Calculated properties

5-layer stack of WSe2 in AbA CaC BcB AbA BaB stacking, stacking written from the bottom layer up, anion sites capitalized | HSE06 on r2SCAN+rVV10 geometries (remark: not checked against measurements) | conduction band minimum relative to the vacuum above (at 0.53 of the way from Γ to K): -3.571 eV | share of the conduction band minimum on layer 1 from the bottom: 2 % | share of the conduction band minimum on layer 2 from the bottom: 9 % | share of the conduction band minimum on layer 3 from the bottom: 25 % | share of the conduction band minimum on layer 4 from the bottom: 42 % | share of the conduction band minimum on layer 5 from the bottom: 23 %
5-layer MoS₂ slab with the stacking sequence AbA-BaB-AcA-CbC-BcB, stacking written from the bottom layer up, anion sites capitalized | rev-vdW-DF2 with spin-orbit coupling (remark: not checked against measurements) | conduction band minimum relative to the vacuum above (at 0.53 of the way from Γ to K): -4.687 eV | share of the conduction band minimum on layer 1 from the bottom: 19 % | share of the conduction band minimum on layer 2 from the bottom: 46 % | share of the conduction band minimum on layer 3 from the bottom: 25 % | share of the conduction band minimum on layer 4 from the bottom: 8 % | share of the conduction band minimum on layer 5 from the bottom: 2 %